{"formula": "the reaction Ni(acac)* → Ni(CH3C(O)CHC(CH2)O)* + H* on Al-terminated Ni2Al3(10-11)", "case": "acac: acetylacetonate", "xc": "optB88-vdW//rev-vdW-DF2", "remark": "this method puts whole depositions too far uphill", "reaction energy (each species adsorbed separately) [eV]": -0.08}
{"formula": "(-111)-oriented monoclinic HfO2 after surface hydroxylation (2.3 × 10¹⁴ terminal and 2.3 × 10¹⁴ bridging OH groups/cm²)", "case": "surface Hf atom (bonded to 6 O, and to O of the adsorbate; 1.8 Å below the adsorbate-free surface's top heavy atom) beside the adsorbed product of the step O-H* + O-Ti(OiPr)3* → (O)2Ti(OiPr)2* + iPrOH (earlier: Ti(OiPr)4 binds at O-H and loses OiPr as iPrOH), coverage 0.76 × 10¹⁴ cm⁻²", "xc": "r²SCAN on r²SCAN+rVV10 geometries", "remark": "the product may have lower forms", "Bader charge of Hf (ground state) [e]": 2.67, "Bader charge of Hf (with the core hole, counting its charge) [e]": 2.80}
{"formula": "gaseous InCl(OMe)", "case": "name: chloro(methoxo)indium", "xc": "binary-encounter-Bethe (BEB) theory on G0W0 levels//ωB97X-D3(BJ)", "remark": "this method missed its lab check", "peak total electron-impact ionization cross section [Å²]": 12.8}
{"formula": "3C-SiC", "sg": "F-43m", "case": "Ag on Si's site, 3C polytype, charge +1, spin 1, about C3v symmetry, nucleus: Ag with 4 C at 2.13 to 2.14 Å, part of the defect, 2.13 Å from the atom with the most spin", "xc": "r²SCAN on HSE06 geometries", "remark": "transition-metal guests' couplings missed their lab check; the orbital term is left out, and may be large", "axial ¹⁰⁷Ag hyperfine coupling b (A∥ = a + 2b) [MHz]": 11.2}
{"formula": "Hf in hcp Ru at the symmetric tilt grain boundary with boundary plane (10-12) and rotation axis [1-210]", "case": "one solute per 0.69 nm² of boundary area", "xc": "r2SCAN", "remark": "not checked against measurements", "free-surface segregation energy from a substitutional site in bulk Ru (negative if bound) (solute at its most stable site on either fracture surface) [eV]": -1.12}
{"formula": "amorphous gallium-zinc oxide (5:1 Ga:Zn)", "case": "Ga atom (bonded to 5 O at 1.90 to 1.96 Å), quenched, defect-free, sample ID 8", "xc": "r²SCAN with semicore states", "remark": "such values missed their lab check; a learned potential made the glass", "quadrupole coupling C_Q of ⁷¹Ga [MHz]": 22.2}
{"formula": "ordered Ga0.875Al0.125As", "sg": "F-43m", "case": "Ba substitutional on Al (Ba_Al), ordered alloy", "xc": "HSE06", "remark": "not checked against measurements", "highest stable charge [e]": 1, "lowest stable charge [e]": -1}
{"formula": "a-In–Ga–Zn–O with cation ratio In:Ga:Zn = 1:3:6", "case": "O atom (bonded to 1 Ga and 3 Zn; 3.26 Å from the defect) at interstitial H (charge -1; as a hydroxyl; nearest metals Zn at 2.6 Å, Zn at 2.6 Å, Zn at 2.6 Å, Ga at 2.7 Å and Zn at 2.7 Å)", "xc": "HSE06 on r²SCAN geometries", "remark": "such values missed their lab check; a learned potential made the glass; metals trap two of the electrons, and in HSE06 such forms are almost never as stable as charge +1; includes a lasting rearrangement of the glass", "quadrupole coupling C_Q of ¹⁷O [MHz]": 1.25}
{"formula": "BN", "sg": "F-43m", "case": "H on N's site, charge +1, 1 unpaired electron", "xc": "HSE06 (partly with r²SCAN force constants) + T-matrix", "remark": "not checked against measurements; the defect's scattering is probably a little low; a charged defect's resonance can depend on the cell's size; leaves out scattering by the defect's spin or reorientation; from a small supercell, whose images affect the defect strongly", "lowest resonant phonon-scattering frequency (sharp or broad, from the scattering phase shifts) [THz]": 9.3}
{"formula": "IrAl", "sg": "Pm-3m", "case": "V_Ir–Ar complex, Ar coordinated by 8 Al and 6 Ir, vacancy formation energy included, Ar referenced to Ar gas and removed Ir to elemental Ir", "xc": "r²SCAN+rVV10 on rescaled r²SCAN geometries", "remark": "not checked against measurements; the real crystal is probably full of vacancies, unlike this ideal one", "solution energy (without zero-point energy) [eV]": 8.64, "solution energy (with zero-point energy from r2SCAN) [eV]": 8.68}
{"formula": "α-Al2O3", "case": "Rh substitutional on Al (Rh_Al), charge +2, spin 1, about C1 symmetry, nucleus: Rh with 6 O at 1.84 to 1.98 Å, part of the defect and with the most spin", "xc": "HSE06", "net spin on the atom (in its Voronoi cell) [electrons]": 1.144, "net s spin on the atom (in its PAW sphere) [electrons]": 0.004, "net p spin on the atom (in its PAW sphere) [electrons]": 0.003, "net d spin on the atom (in its PAW sphere) [electrons]": 1.137}
{"formula": "gaseous ZrO", "case": "name: zirconium monoxide", "xc": "G0W0@ωB97X-D3(BJ)//ωB97X-D3(BJ)", "remark": "not checked against measurements; a ground state's spin is unsure; spin-contaminated", "binding energy of occupied level 1 (counted from the highest, with levels of like energy grouped) [eV]": 7.0, "binding energy of occupied level 2 (counted from the highest, with levels of like energy grouped) [eV]": 11.7, "binding energy of occupied level 3 (counted from the highest, with levels of like energy grouped) [eV]": 11.9, "binding energy of occupied level 4 (counted from the highest, with levels of like energy grouped) [eV]": 26.1, "binding energy of occupied level 5 (counted from the highest, with levels of like energy grouped) [eV]": 38.0}
{"formula": "Mo(110) (clean)", "case": "band of the C-C stretch of CH bonded to two C and Mo (mixed with the bend of CH bonded to two C and two Mo; C-C stretch of CH bonded to two C and two Mo; the 2nd highest in wavenumber of 3 such; one mode per cell) at the reacting site after the step C5H5* → C5H4* + H* (earlier: Cp is adsorbed alone), A_cell = 1.1 nm²", "xc": "PBEsol", "remark": "such values missed their lab check in r2SCAN+rVV10; the product may have lower forms", "harmonic wavenumber [cm-1]": 1277}
{"formula": "clean (110) surface of InP", "case": "O atom (in O3Ru; bonded to Ru, and to P and In of the surface) of reacted RuO4 (split into O3Ru (on In and P) and O (on In and P)), coverage 0.68 × 10¹⁴ cm⁻²", "xc": "PBEsol ΔSCF on r²SCAN+rVV10 geometries", "remark": "not checked against measurements; other products may be lower", "core-level O 1s binding-energy shift (relative to O bonded to Ru in gaseous RuO4) [eV]": -2.79}
{"formula": "Rh(111) (clean surface)", "case": "surface Rh atom (bonded to 9 Rh, and to C and Ru of the adsorbate; 0.3 Å above the adsorbate-free surface's top heavy atom) beside intact adsorbed RuCp2, coverage 1.01 × 10¹⁴ cm⁻²", "xc": "r²SCAN on r²SCAN+rVV10 geometries", "remark": "partly dissociated, with a bond stretched by over 18%; at best metastable, as a reacted form is lower", "Bader charge of Rh (ground state) [e]": 0.04, "Bader charge of Rh (with the core hole, counting its charge) [e]": -0.08}
{"formula": "reaction Cu(hfac)2(g) + Al(CH3)3(g) → CuAl(s) + 7/4 Hhfac(g) + 3/4 CH3CCH(g) + 3/2 CH3F(g) + 1/2 CO(g)", "case": "Hhfac: hexafluoroacetylacetone (enol), hfac: hexafluoroacetylacetonate", "xc": "r²SCAN+rVV10//rev-vdW-DF2", "remark": "this method missed its lab check, putting depositions too far uphill", "electronic reaction energy [eV]": 1.23, "reaction free energy with each gas at 1 bar (200 °C) [eV]": -0.53, "reaction free energy with each gas at 1 bar (300 °C) [eV]": -0.89, "reaction free energy with each gas at 1 bar (400 °C) [eV]": -1.23}